First-principles data

## reaction Ru(C6H6)(chd)* → Ru(cyclo[CH2CHCHCHCHCH])(C6H6)* + H* on Ru(0001) precovered with 5.0 O per nm², 1.59 nm² cell, chd: 1,3-cyclohexadiene
harmonic transition-state theory on r²SCAN+rVV10//rev-vdW-DF2 results
remark: the same calculation in rev-vdW-DF2 missed its lab check on clean surfaces' barriers; may be too fast, as any rise to the separated fragments isn't counted
200 °C forward rate constant, log10(k/s⁻¹): -1.3
300 °C forward rate constant, log10(k/s⁻¹): 1.1
400 °C forward rate constant, log10(k/s⁻¹): 2.8

## *MoO(OH) + *H → *MoO + *H2O on Mo(111)
harmonic transition-state theory on RPBE//rev-vdW-DF2 results
remark: the saddle is only one stage's, and another may be higher; DFT didn't follow the whole path
log10 of the forward rate constant in site⁻¹ s⁻¹ at 200 °C and unit coverages: -7.9
log10 of the forward rate constant in site⁻¹ s⁻¹ at 300 °C and unit coverages: -4.2
log10 of the forward rate constant in site⁻¹ s⁻¹ at 400 °C and unit coverages: -1.6
300 °C reverse rate constant per site at unit coverages, log10(k/s⁻¹): 5.8